Crystal; System; Theory; Remark; Harmonic wavenumber [cm⁻¹]; Harmonic vibrational frequency upon H-to-D isotopic substitution [cm⁻¹]
(101)-oriented alpha-cristobalite SiO₂ with 4.9 Q3 Si-OH surface sites per nm²; "band of the bend of OH bonded to Hf (mixed with the bend of OH bonded to Hf and Si; one mode per cell) at the reacting site after the step Hf-O-H* + Hf(NMe2)4 → Hf-O-Hf(NMe2)3* + HNMe2 (earlier: HfCl4 binds at O-H and loses Cl as HCl, then H2O replaces the grafted group's Cl with OH, releasing HCl (three times)), 1.6 nm² surface cell"; r2SCAN+rVV10; "such values missed their lab check in r2SCAN+rVV10; the product may have lower forms; less sure, as it couples to atoms that were held"; 568; 424